Crystal & Space group & Theory & Result \\
\hline
Zr$_7$Bi & Fm$\bar{3}$m & DFT (r2SCAN) & mean Bader charge (Zr) 0.21 e; mean Bader charge (Bi) -1.46 e \\
Ni$_2$Ru$_4$Pt$_3$ & C2/m & DFT (r2SCAN) & interband ε2 (3 eV) 18; interband ε2 (5 eV) 5.7 \\